DFT results

Crystal; Space group; Case; Method; Remark; Axial ⁹¹Zr hyperfine coupling b (A∥ = a + 2b) [MHz]
HfZrO4; Pc, No. 7; Ag-on-Hf substitution, polar orthorhombic phase, Hf and Zr in alternate (001) planes, charge -2, spin 1/2, about C1 symmetry, nucleus: Zr with 7 O at 2.05 to 2.24 Å, 3.44 Å from the atom with the most spin; PBEsol on HSE06 geometries; "hardly checked against measurements for such a metal; the isotropic part lacks core polarization"; -0.29
baddeleyite (ZrO2); -; N-on-O substitution next to a N-on-O substitution, charge +2, spin 1, on the O site with 3 Zr at a mean 2.09 Å and the O site with 3 Zr at a mean 2.09 Å, about C1 symmetry, nucleus: Zr with 5 O at 2.03 to 2.17 Å and 2 N at 2.23 to 2.38 Å, 2.23 Å from the atom with the most spin; PBEsol on HSE06 geometries; "the ground state is unsure; the isotropic part lacks core polarization"; -4.98
tetragonal ZrSiO4; I41/amd, No. 141; P-on-Si substitution next to an O vacancy defect, charge 0, spin 1/2, about Cs symmetry, nucleus: Zr with 7 O at 2.15 to 2.29 Å, with the most spin; r2SCAN on HSE06 geometries; "hardly checked against measurements for such a metal; the orbital term is left out, and may be large; the isotropic part lacks core polarization; in a test radical the isotropic part was over 25% off the all-electron value"; -13.5
monoclinic HfO2; P21/c, No. 14; Nb-on-Hf substitution next to a Zr-on-Hf substitution, charge -1, spin 1, about C1 symmetry, nucleus: Zr with 7 O at 1.99 to 2.28 Å, part of the defect, 3.92 Å from the atom with the most spin; PBEsol on HSE06 geometries; "hardly checked against measurements for such a metal; the isotropic part lacks core polarization"; 0.77